Task: estimate the r²SCAN molecular dynamics result for the recoil ejection of GeH from the surface of H-passivated 2×1 Ge(100) surface with each dimer atom capped by a single H (8.04 eV of recoil energy imparted along the outward normal to the entire GeH moiety, attached via 3 Ge–Ge bonds with its Ge lying 1.45 Å beneath the topmost atom, 1.28 nm² simulation cell, 0 K, single run).
Answer: magnetic moment summed over the atomic spheres of the GeH at 121.57 fs 0.18 μ_B, magnetic moment summed over the atomic spheres of the GeH at 149.39 fs 0.27 μ_B and magnetic moment summed over the atomic spheres of the GeH at 181.88 fs 0.30 μ_B